Simulation summary

Compound	System	Method	Remark	Result
a Si dangling bond (backed by two Si and one Ge) near the interface of SiO2 on Si0.75Ge0.25(110) strained to Si	0.8 Å into the Si0.75Ge0.25 from interface 2, total charge 0, reaction: Si• + H2O → Si-OH + H	r2SCAN meta-GGA	one path at one site in one model; the bonds that change differ from those named; the released atom ends up bonded, not free; not checked against measurements	energy of the transition state relative to the neutral dangling bond alone and H2O in the gas 0.88 eV; energy of the final state relative to the neutral dangling bond alone and H2O in the gas 0.43 eV
Ge3≡Ge• dangling bond near the GeO$_2$/Ge(001) interface	0.9 Å into the Ge from interface 1, total charge 0, reaction: Ge• + H2O → Ge-OH + H	HSE06 hybrid DFT	one path at one site in one model; the bonds that change differ from those named; the released atom ends up bonded, not free; an end point may not be fully relaxed; may include a change elsewhere in the stack; more than one step, with one saddle converged; not checked against measurements	energy of the transition state relative to the neutral dangling bond alone and H2O in the gas 1.75 eV
Ge dangling bond with two Ge and one Si back-bond near the SiO$_2$/Si$_{0.25}$Ge$_{0.75}$(001) interface, the Si$_{0.25}$Ge$_{0.75}$ relaxed	0.5 Å into the Si0.25Ge0.75 from interface 2, total charge 0, reaction: Ge• + H2O → Ge-OH + H	HISS	one path at one site in one model; the bonds that change differ from those named; the released atom ends up bonded, not free; may include a change elsewhere in the stack; not checked against measurements	energy of the transition state relative to the neutral dangling bond alone and H2O in the gas 1.23 eV; energy of the final state relative to the neutral dangling bond alone and H2O in the gas 0.20 eV